Computed values

| Formula | Space group | Functional | Result |
|---|---|---|---|
| ZnBeTe₂ | #33 | r2SCAN+rVV10 | mean Bader charge on zinc atoms 0.59 e; mean Bader charge on beryllium atoms 1.55 e; mean Bader charge on tellurium atoms -1.07 e |
| D022 hafnium trialuminide | - | r2SCAN | imaginary part of the interband dielectric function at 3 eV 32; imaginary part of the interband dielectric function at 5 eV 12 |
| half-Heusler HoPtBi | - | r2SCAN | E_form -1.18 eV/atom |
| SrMg₃Pt₂ | #12 | r2SCAN | average volume per atom 22.2 Å³ per atom |